DFT results

ZnCd2S2Se(100) surface [I-4m2, #119], 4.1 Å thick layer; DFT-PBEsol; electron affinity χ: 3.69 eV
CuAl2-type In2Ag(101) surface, 6.6 Å thick layer; DFT-PBE; γ_surf: 0.47 J m⁻²
Ba2LaTaO6 [C2/m], (010) surface, 6.1 Å film; DFT-PBEsol; ⟨d_NN⟩: 2.127 Å; distance between the top and bottom atomic planes of the slab: 4.852 Å; minimum interatomic distance: 1.848 Å
A15 Mo3Si [Pm-3n, #223], neutral Si vacancy, 32-site supercell; DFT (r2SCAN); density of states within about 0.4 eV of the Fermi energy: 0.440 states/eV per atom
ordered Hf0.25Zr0.75O2 [I-42m, #121]; DFT-PBE; atomic volume: 11.5 A^3/atom
Ga2CO(11-20) surface [P3m1, #156], 8.3 Å thick layer; WC (remark: doubtful: it includes the strain energy of another functional's geometry); γ_surf: 1.29 J m⁻²
ordered Sn0.25Ge0.5Si0.25O2 [C2, #5]; DFT-PBEsol; electron effective mass: 0.61 m_e
WSTe [P3m1, #156]; DFT-PBE; density of states within about 0.4 eV of the Fermi energy: 0.059 states/eV per atom
BiNaTe2(11-20) surface [R3m, #160], 7.9 Å thick layer; DFT-PBEsol; electron affinity χ: 3.99 eV
ReMoSe4 [C2/m, #12], ultrathin sheet, 2-layer-thick film; r2SCAN+rVV10; electron work function: 4.39 eV
V2PAsS6 [Cm, #8], ultrathin sheet, 2-layer-thick film; PBE+D3(BJ) (remark: doubtful); electron work function: 4.76 eV
BN [P-6m2, #187], neutral B vacancy (site 1 of 2), 36-site supercell; DFT (r2SCAN); net spin magnetization integrated over the cell: 3 Bohr magnetons; maximum site-projected spin moment: 0.595 Bohr magnetons